{"formula": "bare Ru(0001) surface", "case": "reaction Hf(OiPr)4 → C12H27HfO4* + H* (by C-H scission; Hf(OiPr)4 = tetraisopropoxohafnium), 1.57 nm² cell, gas at 10 Pa", "xc": "transition-state theory on r²SCAN+rVV10", "remark": "this method missed its lab check on sticking probabilities; assumes that the H is carried off; with estimated vibrations", "base-10 logarithm of the per-site net rate in s⁻¹ at 150 °C, assuming no competing reactions": 4.1, "base-10 logarithm of the per-site net rate in s⁻¹ at 250 °C, assuming no competing reactions": 4.1, "base-10 logarithm of the per-site net rate in s⁻¹ at 350 °C, assuming no competing reactions": 4.0, "base-10 logarithm of the per-site net rate in s⁻¹ at 450 °C, assuming no competing reactions": 4.0}
{"formula": "amorphous SiO2 with 4.1 OH per 100 Å² of surface", "case": "reaction O-[C3H9Si]* + Ru(EtCp)2 → O-Ru(EtCp)* + [C3H9Si]EtCp (Ru(EtCp)2 = bis(ethylcyclopentadienyl)ruthenium) at a full inhibitor layer of hexamethyldisilazane (bound by SiMe3(NHSiMe3) + H* → SiC3H9* + SiC3H11N; 2.8 per nm²), less one molecule per cell,, 1.45 nm² cell, gas at 10 Pa", "xc": "transition-state theory on r²SCAN+rVV10", "remark": "not checked against measurements; a higher saddle may lie on the way; from a constrained structure, not a true saddle; one patch of a glass that a learned potential made; the separated products may be too high; the slab has a lower form; with estimated vibrations", "base-10 logarithm of the per-site net rate in s⁻¹ at 150 °C, assuming no competing reactions": -40.5, "base-10 logarithm of the per-site net rate in s⁻¹ at 250 °C, assuming no competing reactions": -33.4, "base-10 logarithm of the per-site net rate in s⁻¹ at 350 °C, assuming no competing reactions": -28.5}